Within DD-PBE0 on r2SCAN geometries, interstitial Co in amorphous WO3 (mean over cells' lowest sites) (remark: not checked against measurements; a learned potential made the glass) is found to have a transition level above valence band (+3/+2) of 1.82 eV.